Computed values

Calculations on WMoTe3Se in P3m1 with r²SCAN + SOC yield a valence spin splitting of 490 meV.